formula  space group  system  observed  method  remark  γ$_{surf}$ [J/m²]
tetragonal CoNi$_{3}$(100) surface  I4/mmm  thickness t = 3.5 Å  -  MEAM (force field)  -  1.9
monoclinic CoNiSi$_{4}$(001) surface  C2/m  thickness t = 6.4 Å  -  DFT-r2SCAN  doubtful: it includes the strain energy of another functional's geometry  2.0
quartz (silicon dioxide)  P3$_{2}$21  (0001) face, thickness t = 9.1 Å  SiO2 (quartz, P3121): mean surface energy 0.78 J/m² (powder)  MACE-MPA-0 (machine-learned potential)  -  2.2
MgAl2  P-3m1  (11-20) surface, 7.4 Å film  -  PBE+D3(BJ)  doubtful: it includes the strain energy of another functional's geometry  1.1
cubic ZrPtSi(110) surface  F$\bar{4}$3m  thickness t = 4.3 Å  -  PET-OMat-S+D3(BJ) (machine-learned potential)  -  2.3
orthorhombic ZrNiSi$_{2}$(100) surface  Pmn2$_{1}$  thickness t = 7.7 Å  -  DFT (LDA)  -  1.7
L10 FePd  P4/mmm  (110) surface, 5.7 Å film  -  AM05  doubtful: it includes the strain energy of another functional's geometry  2.2
hexagonal IrPtAu$_{2}$(11$\bar{2}$0) surface  P$\bar{6}$m2  thickness t = 8.3 Å  -  SevenNet-0 (machine-learned potential)  -  1.5
orthorhombic CdHgS$_{2}$(100) surface  Pmn2$_{1}$  thickness t = 6.2 Å  -  DFT (LDA)  doubtful: it includes the strain energy of another functional's geometry  0.4
monoclinic Ni$_{3}$Al$_{4}$(001) surface  C2/m  thickness t = 4.5 Å  -  AM05  doubtful: it includes the strain energy of another functional's geometry  1.8
t-zirconium dioxide(100) surface  -  thickness t = 9.1 Å  ZrO2 (tetragonal, P42/nmc): mean surface energy 0.9 J/m² (nanostructure, surface enthalpy, nanocrystalline samples, area from XRD crystallite size, oxide melt solution calorimetry)  PW91  doubtful: it includes the strain energy of another functional's geometry  1.4
tetragonal MgZnO$_{2}$(110) surface  P4/mmm  thickness t = 8.5 Å  -  PBEsol+D3(BJ)  -  1.5
orthorhombic Nb$_{3}$WSi$_{8}$(010) surface  Immm  thickness t = 4.1 Å  -  DFT-PBE  -  2.0
rhombohedral Li$_{2}$Si(11$\bar{2}$0) surface  R$\bar{3}$m  thickness t = 4.3 Å  -  DFT (LDA)  doubtful: it includes the strain energy of another functional's geometry  0.7
monoclinic BaSeS(010) surface  Cc  thickness t = 4.9 Å  -  SevenNet-0+D3(BJ) (machine-learned potential)  -  0.5
α-gallium(001) surface  -  thickness t = 11.6 Å  Ga (Cmce): mean surface energy 0.767 J/m² (283 to 293 K)  DFT-PBE  -  0.5
InGaPSb  R3m  (11-20) surface, 8.5 Å film  -  DFT-PBEsol  -  0.6
trigonal Cd$_{2}$HgSeTe$_{2}$(11$\bar{2}$0) surface  P3m1  thickness t = 9.0 Å  -  DFT-PBEsol  -  0.2
InVC2  R3m  (11-20) surface, 6.8 Å film  -  PET-OMat-S (machine-learned potential)  -  1.4
trigonal In$_{2}$NP(11$\bar{2}$0) surface  P3m1  thickness t = 7.6 Å  -  DFT-PBEsol  -  0.5
monoclinic Sc$_{3}$Al$_{2}$N$_{5}$(100) surface  C2/m  thickness t = 13.9 Å  -  DFT-r2SCAN  -  2.0
AlSb  Cmcm  (100) surface, 8.2 Å film  -  DFT-r2SCAN  -  0.5
rock-salt indium(III) nitride(001) surface  Fm$\bar{3}$m  thickness t = 7.0 Å  -  DFT-r2SCAN  -  1.0
α-quartz germania(0001) surface  P3$_{1}$21  thickness t = 5.7 Å  -  DFT (LDA)  doubtful: it includes the strain energy of another functional's geometry  1.9
AlTaCSi  R3m  (11-20) surface, 6.1 Å film  -  PET-OMat-S (machine-learned potential)  -  1.6
rhombohedral PbCdS$_{2}$(10$\bar{1}$0) surface  R$\bar{3}$m  thickness t = 6.9 Å  -  PBE+D3(BJ)  doubtful: it includes the strain energy of another functional's geometry  0.7
wurtzite gallium(III) nitride(10$\bar{1}$0) surface  P6$_{3}$mc  thickness t = 11.0 Å  -  r2SCAN+rVV10  doubtful: it includes the strain energy of another functional's geometry  2.1
trigonal Ga$_{2}$CO(11$\bar{2}$0) surface  P3m1  thickness t = 8.3 Å  -  WC  doubtful: it includes the strain energy of another functional's geometry  1.3
cubic cesium hexafluorogermanate (Cs$_{2}$GeF$_{6}$)  Fm$\bar{3}$m  (110) face, thickness t = 9.7 Å  -  PET-MAD-S 1.6 (machine-learned potential)  -  0.2
Cu3Au-type PtNi$_{3}$(111) surface  -  thickness t = 8.3 Å  -  DFT (LDA)  doubtful: it includes the strain energy of another functional's geometry  2.6
orthorhombic FePtNi$_{2}$(110) surface  Pmmm  thickness t = 6.4 Å  -  DFT-r2SCAN  doubtful: it includes the strain energy of another functional's geometry  1.9
EuGe2-type calcium disilicide(11$\bar{2}$0) surface  -  thickness t = 7.8 Å  -  MACE-MPA-0 (machine-learned potential)  -  0.8